According to r²SCAN, tetragonal Ti-Pd-Al compound TiPdAl₅ [P4/mmm, no. 123] has a density of 4.225 g/cm3, an average nearest-neighbor distance of 2.598 Å, a length of lattice vector a of 4.157 Å, a c-axis length of 6.576 Å and an average Pd-site bond length (8 nearest neighbors) of 2.521 Å.
At the r²SCAN level, Sr5BaO6 [C2/m] shows a density of 5.204 g/cm3, an average nearest-neighbor distance of 2.553 Å, a length of lattice vector a of 6.405 Å, a cell length b of 11.09 Å, a c-axis length of 6.397 Å and a conventional unit-cell parameter β of 109.5 degrees.
According to r²SCAN, tetragonal Sc-Rh-Ag compound ScRh₂Ag [P4/mmm, no. 123] has a density of 9.516 g/cm3, an average nearest-neighbor distance of 2.780 Å, a length of lattice vector a of 4.058 Å, a c-axis length of 3.800 Å and an average Ag-site bond length (12 nearest neighbors) of 2.810 Å.
At the r2SCAN+rVV10 level, GeVTe3 [R-3] shows a density of 5.916 g/cm3, an average nearest-neighbor distance of 2.588 Å, a length of lattice vector a of 6.944 Å, a c-axis length of 20.42 Å and an average V-site bond length (6 nearest neighbors) of 2.805 Å.
According to r2SCAN+rVV10, CuPbSeTe [Pmn21] has a density of 7.207 g/cm3, an average nearest-neighbor distance of 2.548 Å, a length of lattice vector a of 4.229 Å, a cell length b of 10.44 Å, a c-axis length of 4.984 Å and an average Cu-site bond length (3 nearest neighbors) of 2.364 Å.
At the r2SCAN+rVV10 level, trigonal zirconium ruthenium chloride ZrRuCl₆ [P31m, no. 157] shows a density of 3.431 g/cm3, an average nearest-neighbor distance of 2.413 Å, a length of lattice vector a of 6.208 Å, a c-axis length of 5.874 Å and an average Cl-site bond length (2 nearest neighbors) of 2.445 Å.
At the r²SCAN level, hexagonal hafnium tantalum aluminum carbide HfTaAlC [P6̄m2, no. 187] shows a density of 10.85 g/cm3, an average nearest-neighbor distance of 2.386 Å, a length of lattice vector a of 3.153 Å, a c-axis length of 14.16 Å and an average Hf-site bond length (3 nearest neighbors) of 2.240 Å.
At the r²SCAN level, trigonal Pd-Cd compound Pd₂Cd₃ [P3̄m1, no. 164] shows a density of 9.303 g/cm3, an average nearest-neighbor distance of 2.741 Å, a length of lattice vector a of 4.538 Å, a c-axis length of 5.506 Å and a d_avg (Cd site to first-shell neighbours) of 2.951 Å.